DFT results

With r²SCAN, we obtain for the nitrogen–vacancy complex (NO–VO) in m-HfO2 (on the O site with 4 Hf neighbours at a mean 2.20 Å and the O site with 3 Hf neighbours at a mean 2.08 Å, net spin 1 μB at charge 0 and 0 μB at charge -1, in a metastable form at charge -1) (remark: such barriers missed their lab check, and real ones can be far lower) a classical capture barrier from the configuration-coordinate curves (electron capture at charge 0) of 0.00 eV and a Marcus capture barrier (electron capture at charge 0) of 0.00 eV.